First-principles data

- tetragonal Ca3Al2O6 in I4/mmm, #139, H_i defect: DD-RSH-CAM transition level above valence band (+1/-1) 2.97 eV, transition level below conduction band (+1/-1) 2.91 eV
- tetragonal Ba2ScO3F in I4mm, #107, O_F defect: hybrid DFT (HSE06) (remark: further charges may be stable) transition level above valence band (0/-1) 0.71 eV, transition level below conduction band (0/-1) 4.33 eV
- monoclinic Ag2Ga2TeSe3 in C2, #5, Si_Ga defect: hybrid DFT (HSE06) transition level above valence band (+1/0) 1.35 eV, transition level below conduction band (+1/0) 0.01 eV
- Cu2MgSiSeS3 in Cm, Se vacancy: DD-RSH-CAM transition level above valence band (+2/0) 0.94 eV, transition level below conduction band (+2/0) 2.43 eV, transition level above valence band (0/-1) 2.52 eV, transition level below conduction band (0/-1) 0.85 eV, transition level above valence band (-1/-2) 3.06 eV, transition level below conduction band (-1/-2) 0.31 eV
- orthorhombic Ca2TiO4 in Pnma, #62, F_O defect, on the 8d position, fractional coordinates 0.16, 0.54, 0.28: hybrid DFT (HSE06) transition level above valence band (+1/0) 4.38 eV, transition level below conduction band (+1/0) 1.45 eV, transition level above valence band (0/-1) 5.53 eV, transition level below conduction band (0/-1) 0.30 eV
- orthorhombic RbH2PO2 in Pnma, #62, V_H defect: DD-RSH-CAM (remark: From another starting structure this defect rearranged the whole cell, so a lower form exists, its energies are upper limits, and its levels may be wrong) transition level above valence band (+1/0) 4.18 eV, transition level below conduction band (+1/0) 5.58 eV, transition level above valence band (0/-1) 6.42 eV, transition level below conduction band (0/-1) 3.34 eV
- orthorhombic LaRhO3, V_O defect, on the 8d position, fractional coordinates 0.2, 0.55, 0.7: r2SCAN with HSE06 band edges (remark: further charges may be stable) transition level above valence band (0/-1) 1.44 eV, transition level below conduction band (0/-1) 0.69 eV
- orthorhombic Rb2CuTaSe4 in Fddd, #70, Co_Ta defect: hybrid DFT (HSE06) transition level above valence band (-2/-3) 2.90 eV, transition level below conduction band (-2/-3) 0.01 eV
- orthorhombic CsOH in Pnma, #62, S_O defect: r2SCAN with HSE06 band edges (remark: further charges may be stable) transition level above valence band (+2/0) 1.43 eV, transition level below conduction band (+2/0) 4.00 eV
- Li7NbO6 in R3, Nb on Li's site, site 3a at 0 0 0: hybrid DFT (HSE06) (remark: The perfect crystal gains by a distortion that a defect or a carrier set off in another calculation, so it is probably unstable at 0 K, and these numbers are for the undistorted form) transition level above valence band (+1/0) 4.13 eV, transition level below conduction band (+1/0) 1.23 eV, transition level above valence band (0/-1) 4.44 eV, transition level below conduction band (0/-1) 0.93 eV, transition level above valence band (-1/-2) 5.14 eV, transition level below conduction band (-1/-2) 0.23 eV
- tetragonal CdZnSe2 in I-42d, #122, H_i defect: DD-RSH-CAM transition level above valence band (+1/-1) 2.02 eV, transition level below conduction band (+1/-1) 0.43 eV
- monoclinic BiIn2GaS6 in P2_1/m, #11, N_S defect, 2e site (0.46, 0.25, 0.73): hybrid DFT (HSE06) (remark: further charges may be stable) transition level above valence band (+3/+1) 0.59 eV, transition level below conduction band (+3/+1) 2.12 eV, transition level above valence band (+1/-1) 0.66 eV, transition level below conduction band (+1/-1) 2.06 eV
- trigonal BaSr2MgSi2O8 in P-3m1, #164, Co_Mg defect: hybrid DFT (HSE06) (remark: further charges may be stable) transition level above valence band (+1/0) 1.06 eV, transition level below conduction band (+1/0) 5.60 eV, transition level above valence band (0/-1) 4.84 eV, transition level below conduction band (0/-1) 1.83 eV
- monoclinic PdSeO3 in P2_1/m, #11, Cl_O defect, Wyckoff position 4f (0.3, 0.54, 0.29): hybrid DFT (HSE06) (remark: further charges may be stable) transition level above valence band (+1/0) 1.22 eV, transition level below conduction band (+1/0) 1.62 eV
- orthorhombic BaMgF4 in Cmc2_1, #36, Li_Mg defect: r2SCAN with HSE06 band edges transition level above valence band (+1/0) 0.24 eV, transition level below conduction band (+1/0) 9.08 eV, transition level above valence band (0/-1) 1.50 eV, transition level below conduction band (0/-1) 7.82 eV
- Ag2In2Se3S in C2, N on S's site: r2SCAN+rVV10 with HSE06 band edges transition level above valence band (0/-1) 0.61 eV, transition level below conduction band (0/-1) 0.55 eV
- Sb2Te2S in R-3m, F on Te's site: hybrid DFT (HSE06) transition level above valence band (+1/0) 0.46 eV, transition level below conduction band (+1/0) 0.00 eV
- anti-Ruddlesden-Popper Ca4Sb2O, La_Ca defect, 4e site (0, 0, 0.17): hybrid DFT (HSE06) transition level above valence band (+1/0) 1.54 eV, transition level below conduction band (+1/0) 0.00 eV
- monoclinic NaY(PO4)F in C2/m, #12, V_F defect: r2SCAN with HSE06 band edges (remark: further charges may be stable) transition level above valence band (+1/0) 5.56 eV, transition level below conduction band (+1/0) 1.96 eV, transition level above valence band (0/-1) 6.59 eV, transition level below conduction band (0/-1) 0.92 eV
- tetragonal ZnGa2Se4 in P-42m, #111, Pm_Zn defect: hybrid DFT (HSE06) (remark: 4f levels left out) transition level above valence band (+1/0) 2.15 eV, transition level below conduction band (+1/0) 0.02 eV
- tetragonal CdZnS2 in P-4m2, #115, V_Zn defect: r2SCAN with HSE06 band edges (remark: further charges may be stable) transition level above valence band (+2/0) 0.54 eV, transition level below conduction band (+2/0) 2.01 eV, transition level above valence band (-1/-2) 1.16 eV, transition level below conduction band (-1/-2) 1.38 eV
- scheelite LuNbO4 in I41/a, Ti on Nb's site: r2SCAN with HSE06 band edges transition level above valence band (+1/-1) 1.04 eV, transition level below conduction band (+1/-1) 4.31 eV
- sapphire (Al2O3), nearest-neighbor Ge_Al–La_Al pair: DFT (r2SCAN) transition level above valence band (+3/+2) -0.49 eV, transition level above valence band (+2/+1) -0.10 eV, transition level above valence band (+1/-1) 4.83 eV
- SrMg2As2 in P-3m1, As vacancy: hybrid DFT (HSE06) (remark: further charges may be stable) transition level above valence band (+2/+1) 0.31 eV, transition level below conduction band (+2/+1) 1.64 eV, transition level above valence band (+1/0) 1.92 eV, transition level below conduction band (+1/0) 0.03 eV
- tausonite (SrTiO3), V_O defect: hybrid DFT (HSE06) (remark: further charges may be stable; The perfect crystal gains by a distortion that a defect or a carrier set off in another calculation, so it is probably unstable at 0 K, and these numbers are for the undistorted form) transition level above valence band (+2/+1) 3.34 eV, transition level below conduction band (+2/+1) 0.00 eV, transition level above valence band (+1/0) 3.34 eV, transition level below conduction band (+1/0) 0.00 eV
- HfSiO4 in I41/amd, Ti on Hf's site next to a vacancy of Si: DFT (r2SCAN) (remark: Ti_Hf–v_Si(-4) may not be converged; the host may rearrange around Ti_Hf–v_Si(-5); Ti_Hf–v_Si(-5) may not be converged; Ti_Hf–v_Si can rearrange into a lower defect) transition level above valence band (-4/-5) 5.41 eV
- ferroelectric orthorhombic HfO2, nearest-neighbor Sc_Hf–Zr_Hf pair: DFT (r2SCAN) transition level above valence band (+1/0) -0.16 eV, transition level above valence band (0/-1) 0.07 eV
- fergusonite LaNbO4, Nb_i defect: DD-RSH-CAM transition level above valence band (+2/+1) 4.31 eV, transition level below conduction band (+2/+1) 2.28 eV, transition level above valence band (+1/0) 5.08 eV, transition level below conduction band (+1/0) 1.50 eV, transition level above valence band (0/-1) 5.40 eV, transition level below conduction band (0/-1) 1.19 eV
- orthorhombic Mg2ZnSeS2 in Cmc2_1, #36, Al_Mg defect: DD-RSH-CAM (remark: further charges may be stable) transition level above valence band (+1/-1) 4.44 eV, transition level below conduction band (+1/-1) 0.26 eV
- monoclinic K6Si2O7 in P2_1/c, #14, C_O defect, site 2a: 0 0 0: hybrid DFT (HSE06) transition level above valence band (+2/+1) 0.66 eV, transition level below conduction band (+2/+1) 4.59 eV, transition level above valence band (+1/0) 1.80 eV, transition level below conduction band (+1/0) 3.45 eV, transition level above valence band (0/-1) 3.64 eV, transition level below conduction band (0/-1) 1.62 eV
- tetragonal Cd4TeSe2S in I-42m, #121, F_Te defect: DD-RSH-CAM transition level above valence band (+1/0) 1.99 eV, transition level below conduction band (+1/0) 0.02 eV
- β-Si3N4, nearest-neighbor B_Si–P_Si pair: DFT (r2SCAN) transition level above valence band (+1/0) -0.14 eV, transition level above valence band (0/-2) 3.75 eV